First-principles data

NbAl3 (I4/mmm), vanadium replacing Nb
functional: r2SCAN
Bader charge of V: 0.10 e
magnetic moment of V: 0 μB
relaxation volume: -4.8 Å³
shortest V-Al distance: 2.67 Å